DFT results

CoSi2(111) with an Si-Co-Si surface trilayer, originally bare, with an adsorbed Cl density of 12.8 atoms nm⁻² (cell area 1.10 nm²) was studied in r2SCAN+rVV10 (remark: a rebuilt layer, which a real surface needn't reach; from a provisional projection), where its ⟨ICOHP⟩ of Cl–Si bonds, added Cl bound to 1 Si equals -7.24 eV and its mean chlorine–silicon bond order (ICOBI) for added chlorine bound to 1 Si equals 0.88.